DFT results

Nd2S2Te (P-3m1) | r2SCAN+rVV10 | bulk over shear modulus: 2.53 | longitudinal sound speed: 4.18 km/s | transverse sound speed: 2.13 km/s | mean sound speed: 2.38 km/s | Debye temperature: 232 K | minimum lattice thermal conductivity: 0.50 W/(m K)
Ga3Ta (Imm2) | r2SCAN | mean Bader basin volume (Ta): 16.5 Å³ | mean Bader basin volume (Ga): 16.1 Å³